Calculated properties

At the HSE06 level, $\mathrm{Mn_{Ti}}$ in anatase TiO$_2$ (I4$_1$/amd, tetragonal) (charge 0, spin 3/2, about D2d symmetry, nucleus: Ti with 6 O at 1.91 to 1.99 Å, 3.02 Å from the atom with the most spin, mean of 4 alike) (remark: hardly checked against measurements for such a metal) shows a ⁴⁷Ti hyperfine matrix eigenvalue with the smallest absolute value of -0.99 MHz, a principal value of A(⁴⁷Ti) with the second-largest magnitude of -1.25 MHz, a principal value of A(⁴⁷Ti) with the largest magnitude of -1.85 MHz and a core-polarization (CP) term of the ⁴⁷Ti contact hyperfine interaction of 0.09 MHz.
According to HSE06, the ($\mathrm{Si_{Hf}}$–$\mathrm{Ti_{Hf}}$) defect complex in zircon-type HfSiO$_4$ (charge -1, spin 1/2, about Cs symmetry, nucleus: Ti with 7 O at 1.97 to 2.21 Å, part of the defect and with the most spin) (remark: transition-metal guests' couplings missed their lab check; much of the isotropic part may be the PAW potential's error; the orbital term is left out, and may be large) has a ⁴⁷Ti hyperfine matrix eigenvalue with the smallest absolute value of 14.1 MHz, a principal value of A(⁴⁷Ti) with the second-largest magnitude of 42.4 MHz, a principal value of A(⁴⁷Ti) with the largest magnitude of 78.2 MHz and a core-polarization (CP) term of the ⁴⁷Ti contact hyperfine interaction of 63.6 MHz.